Computed values

- InSbSe (Cm), As on Se's site, site 2a at 0.42 0 0.74, in the growth that favours it most: r2SCAN+rVV10 with HSE06 band edges formation energy with Fermi level in mid gap 0.64 eV